hexagonal lanthana, antimony dopant on a lanthanum site, net spin 0 μB at charge 0 and 1 μB at charge -1 / HSE06 (remark: one charge is never the lowest (negative U); the host also self-traps holes; such values missed their lab check) / emission width at 0 K (hole capture at charge -1): 0.47 eV
amorphous In-Zn-O with In:Zn = 5:1, In atom (bonded to 6 O at 2.07 to 2.39 Å) (the higher in coupling of 2 such), defect-free, quenched sample 3 / r²SCAN with semicore states (remark: such values missed their lab check, which had only other elements; a learned potential made the glass; the sign means little, as η is near 1) / quadrupole coupling C_Q of ¹¹⁵In: 101 MHz
H2 dissociation (H2* → 2 H*) on Ir(211) with 1.8 preadsorbed CH2CHCH2 per nm², 1.09 nm² cell / optB88-vdW//rev-vdW-DF2 (remark: the same calculation in rev-vdW-DF2 missed its lab check on clean surfaces' barriers; it may split as it lands; the saddle is mainly another motion than the bond's breaking) / activation barrier from the adsorbed reactant: 0.23 eV
4H-silicon carbide, sulfur–titanium defect pair (S_C–Ti_Si), 4H polytype, charge +1, spin 1/2, on the quasi-cubic site of C and the quasi-cubic site of Si, about Cs symmetry, nucleus: S with 3 Si at 2.17 to 2.19 Å and 1 Ti at 2.39 Å, part of the defect, 2.39 Å from the atom with the most spin / r²SCAN on HSE06 geometries (remark: not fully relaxed; the isotropic part lacks core polarization) / isotropic ³³S hyperfine coupling a: -9.86 MHz / axial ³³S hyperfine coupling b (A∥ = a + 2b): 0.21 MHz